pre-reaction complex of the gas-phase protolysis NbF$_{5}$ + CH$_{3}$SH → Nb(CH$_{3}$S)F$_{4}$ + HF, singlet spin state by ωB97X-D3(BJ) → H-F distance (bond that the reaction forms) 2.74 Å, H-F Mayer bond order (bond that the reaction forms) 0.00
RuClF₄ + HCl → RuCl₂F₃ + HF TS (protolysis, gas phase), S = 3/2 by ωB97X-D3(BJ) → H-F distance (forming bond) 1.29 Å, H-F Mayer bond order (forming bond) 0.29
product complex of the gas-phase protolysis IrF$_{6}$ + CH$_{3}$C(O)OH → Ir(CH$_{3}$C(O)O)F$_{5}$ + HF, S = 3/2 by ωB97X-D3(BJ) → H-F distance (bond that the reaction forms) 0.95 Å, H-F Mayer bond order (bond that the reaction forms) 0.89
the reactant complex of the gas-phase protolysis GaF3 + HBr → GaBrF2 + HF, singlet by ωB97X-D3(BJ) → H-F distance (bond that the reaction forms) 2.61 Å, H-F Mayer bond order (bond that the reaction forms) 0.00
TS of the protolysis HfF$_{4}$(g) + HBr(g) → HfBrF$_{3}$(g) + HF(g), on the S = 0 spin surface by ωB97X-D3(BJ) → H-F distance (forming bond) 1.26 Å, H-F Mayer bond order (forming bond) 0.32